Calculated properties

r²SCAN on r²SCAN+rVV10 geometries run on pristine Ru(0001), surface Ru atom (bonded to 9 Ru, and to O of the adsorbate; level with the adsorbate-free surface's top heavy atom) beside reacted SOCl2 (split into OS (on Ru) and 2 × Cl (on Ru)), surface coverage 0.99 nm⁻² (remark: other products may be lower) finished: Ru Bader charge (ground state) = 0.24 e, Q_Bader of Ru (final state, incl. core-hole charge) = -0.07 e